Calculated properties

Within PET-OMat-S (machine-learned potential), MgCdSi2Sb3P (P1) is found to have a bulk modulus of 48 GPa. Within SCAN, In7AlAs8 (F-43m, #216) (remark: doubtful: it includes the strain energy of another functional's geometry) is found to have a formation energy from the elements of -0.4 eV atom⁻¹. CV2 (P-3m1, #164) (+1.8% shear strain between [0001] and [1-100]) was studied in DFT-PBEsol, where its frequency of the lowest Γ-point optical mode (negative values denote imaginary frequencies) equals 210.8 cm^-1. Within DFT-HSE06, Sn3SbO4F3 (R3, #146) is found to have a calculated electronic band gap of 3.5 eV. Y2CuAu (Fm-3m, #225) (on the lattice of Y2CuGa) was studied in DFT-r2SCAN (remark: without LO-TO splitting), where its maximum zone-center phonon frequency (no LO-TO splitting) equals 165 cm^-1. Within DFT-HSE06, delafossite PdCoO2 (R-3m, #166) (+1.5% uniaxial strain along [0001]) is found to have a density of electronic states g(E) within roughly 0.2 eV on either side of the Fermi level of 0.080 states/eV per atom, a strain energy per atom of 4.029 meV/atom and a uniaxial stress (+ tensile, − compressive) of 8.436 GPa. Within optB86b-vdW, Sn2PtSSe5 (P3m1) (at 6 GPa) is found to have an average volume per atom of 21 Å3/atom. Within DFT-PBEsol, SiSn (Pnnm, #58) is found to have a bulk modulus of 62 GPa. Within DFT-HSE06, CSi5 (Imm2, #44) (remark: doubtful: it includes the strain energy of another functional's geometry) is found to have a formation energy from the elements of 0.1 eV atom⁻¹. Ta2ZnC (R-3m, #166) was studied in DFT-PBEsol, where its bulk modulus equals 197 GPa. Within DFT-PBEsol, CuSbSe (Pnma, #62) (remark: without LO-TO splitting) is found to have a maximum zone-center phonon frequency (no LO-TO splitting) of 217 cm^-1. BaPdZn2 (R-3m, #166) (on the lattice of BaCuZn2) was studied in DFT-PBEsol, where its frequency of the lowest Γ-point optical mode (negative values denote imaginary frequencies) equals 54.11 cm^-1. Within DFT-PBEsol, Sc6InGaN8 (R3m, #160) is found to have an elastic Debye temperature θD of 731.2 K. Within DFT-HSE06, MgYAg2 (P4/mmm, #123) is found to have a density of electronic states g(E) within roughly 0.4 eV on either side of the Fermi level of 0.468 states/eV per atom and a highest Γ-point phonon frequency of the simulation cell of 203.6 cm^-1. Within DFT-PBEsol, Mg5CdS2Se4 (P1, #1) is found to have a bulk modulus of 51 GPa. Within PET-OMat-S (machine-learned potential), CaAg2Te2 (P-3m1, #164) is found to have a formation energy from the elements of -0.7 eV atom⁻¹. InS (R-3m) (-2% biaxial strain in the (0001) plane) was studied in PET-OMAD-S+D3(BJ) (machine-learned potential), where its strain energy per atom equals 6.497 meV/atom and its mean in-plane stress (negative in compression) equals -2.185 GPa. Within DFT-PBEsol, Ba2PtCu (Amm2, #38) is found to have an average volume per atom of 29 Å3/atom. Within rVV10, Mo2CrS2Se4 (P3m1, #156) (remark: not the ground state; doubtful) is found to have an average volume per atom of 20 Å3/atom. Sr4SeTe3 (Cmmm, #65) was studied in PET-OMAD-S (machine-learned potential), where its bulk modulus equals 38 GPa. Within MS-B86bl, BiAg2GaS4 (I-4) is found to have an average volume per atom of 25 Å3/atom. Within rigid-ion Morse (force field), SrMgTi2SnO8 (Cm, #8) is found to have a frequency of the lowest Γ-point optical mode (negative values denote imaginary frequencies) of 123.1 cm^-1. Within DFT-PBEsol, Ti2Al3 (P4/m, #83) is found to have a density of electronic states g(E) within roughly 0.2 eV on either side of the Fermi level of 0.616 states/eV per atom, a Voigt–Reuss–Hill shear modulus of 83.01 GPa, an E_Hill of 201.2 GPa, a C11 of 211.2 GPa, a C12 of 62.98 GPa and a C13 of 79.02 GPa. Fr2Cs3HBr4 (Cm) was studied in PET-MAD-S 1.6 (machine-learned potential), where its average volume per atom equals 47 Å3/atom. Within AM05, Nb4VCrC2N4 (Cm) (+3% biaxial strain in the (100) plane) is found to have a density of electronic states g(E) within roughly 0.4 eV on either side of the Fermi level of 0.429 states/eV per atom. HfBe2 (P6/mmm, #191) was studied in DFT-PBEsol, where its average volume per atom equals 13 Å3/atom. LaYPdCu (Amm2, #38) was studied in DFT-PBEsol, where its electrical resistivity at 300 K equals 39 μΩ·cm. Within DFT (LDA), Mg3Ga2O6 (R3m, #160) (remark: doubtful: it includes the strain energy of another functional's geometry) is found to have a formation energy from the elements of -2.4 eV atom⁻¹. Within DFT-HSE06, GaBiO4 (Cmmm, #65) is found to have a bulk modulus of 188 GPa. TiS2 (R3m, #160) was studied in DFT (LDA) (remark: without LO-TO splitting), where its maximum zone-center phonon frequency (no LO-TO splitting) equals 387 cm^-1. AuAgBi4 (P4/mmm, #123) was studied in PET-OMAD-S (machine-learned potential), where its bulk modulus equals 62 GPa. Within DFT-r2SCAN, Pt2Zn2Si (P-3m1, #164) (on the lattice of Pt2Zn2Ge) is found to have an average nearest-neighbor distance ⟨dNN⟩ of 2.547 angstrom and a ⟨d⟩ from the Si site to its 6 NNs of 2.524 angstrom.